Calculated properties

## HfZr [P-6m2]
r2SCAN+rVV10 results
elongation of the equilibrium shape: 1.05
flatness of the equilibrium shape: 1
share of the equilibrium shape on its main form of face: 38 %
mean surface energy of the equilibrium shape: 2.129 J/m²
formation energy of a 5 nm particle: 0.380 eV per atom
sphericity of the equilibrium shape: 0.98